DFT results

DFT (LDA) predicts that rhombohedral Mg$_5$Au in R32 has a density of states within about 0.2 eV of the Fermi level of 0.305 states/eV per atom.

DFT (LDA) predicts that the (100) surface of NiFe in Pmmn (3.8 Å film) has a density of states within about 0.2 eV of the Fermi level of 1.172 states/eV per atom, a spin polarisation near the Fermi level of -59.38 % and a largest spin moment on one atom of 2.891 μB.

DFT-PBE predicts that the (100) surface of WAs2 in C2/m (16.0 Å film) has a density of states within about 0.2 eV of the Fermi level of 0.590 states/eV per atom.

PBE+D3(BJ) gives a 2D sheet of rhombohedral Ge$_2$WCrTe$_6$ in R3 (2 layers) (remark: doubtful) a density of states within about 0.2 eV of the Fermi level of 0.363 states/eV per atom and a spin polarisation near the Fermi level of 40.40 %.

DFT-PBE gives a (10-10)-oriented hexagonal MgAu$_2$Al surface in P6$_3$/mmc (3.8 Å film) a density of states within about 0.2 eV of the Fermi level of 0.390 states/eV per atom.

PW91 predicts that the (001) surface of CrB-type CaSi in Cmcm (3.9 Å film) has a density of states within about 0.2 eV of the Fermi level of 1.245 states/eV per atom.

revPBE predicts that a (010)-oriented beta-tungsten diphosphide surface (11.1 Å film) has a density of states within about 0.2 eV of the Fermi level of 0.362 states/eV per atom.

RPBE gives a (100)-oriented tetragonal HfNi$_2$Si$_2$ surface in I4/mmm (3.8 Å film) a density of states within about 0.2 eV of the Fermi level of 0.567 states/eV per atom.